DFT results

gaseous HfCpF, name: (cyclopentadienyl)fluorohafnium | ωB97X-D3(BJ) | zero-point energy: 2.325 eV
bare W(110), MoCl5 adsorbed on a full inhibitor layer of acetylacetone (enol) (bound by Hacac → C5H7O2* + ½ H2; 2.7 per nm²), 1.48 nm² cell, gas at 10 Pa | transition-state theory on r2SCAN+rVV10 (remark: not checked against measurements; the inhibitors move aside, over an unknown barrier; with estimated vibrations) | log10 of the equilibrium fractional coverage by the intact molecule, ignoring reactions (400 °C): -2.5
gadolinium- and fluorine-doped HfO2 in the nonpolar Pbcn o-phase (3.12% of cation sites and 1.56% of anion sites, respectively), fully relaxed, single Hf31GdO63F SQS | LDA (remark: not checked against measurements) | energy relative to the polar Pca21 phase: 127.3 meV per formula unit
InGaZnO4 (amorphous, low density, 5.24 g/cm³), Ga atom (bonded to 4 O; 3.30 Å from the defect) at interstitial H (charge +1; as a hydroxyl; nearest metals Zn at 2.5 Å, Zn at 2.5 Å, In at 2.8 Å, In at 2.8 Å and Ga at 2.9 Å) | r2SCAN (remark: not checked against measurements; a learned potential made the glass; includes a lasting rearrangement of the glass; without the cell's charged background, about 0.2 eV higher per unit of positive charge; with the core hole its sign may differ) | initial-state Ga 1s binding-energy shift (relative to its element's mean in the defect-free film): 0.36 eV | initial-state Ga 1s binding-energy shift (relative to the same atom without the defect): 0.06 eV